zinc-blende Ge₀.₅Si₀.₅, Al-for-Si substitution (Al_Si), ordered model, charge -1; DFT-PBEsol; Al–Ge distance to the 4 nearest Ge neighbors 2.44 angstrom; force constant k of the Al–Ge stretch (4 nearest Ge atoms) 7.2 eV/Å²